{"formula": "the reactant complex of the gas-phase ligand exchange Al(CH3)2Cl + SiH2Cl2 → Al(CH3)Cl2 + SiH2ClCH3", "case": "singlet", "xc": "ωB97M-V//ωB97X-D3(BJ)", "remark": "not checked against measurements", "ΔH(298 K) relative to separated reactants [kJ/mol]": -32.6}